compound, space group, theory, volume [Å³ per atom]
HgCdSe2, No. 8, DFT-HSE06, 29.2